Formula & Symmetry & Case & Method & Remark & Result \\
\hline
Mg2HgZn5Se8 & P3m1, No. 156 & -1.5% strain applied along the [11-20] axis & HSE06 & - & average volume per atom 24.6 Å3/atom \\
Pb5SnS2Te4 & Pm, No. 6 & (100) biaxial strain, ε = -2.4% & r2SCAN & without LO-TO splitting & highest phonon wavenumber at q = 0 (without LO–TO splitting) 183 cm⁻¹ \\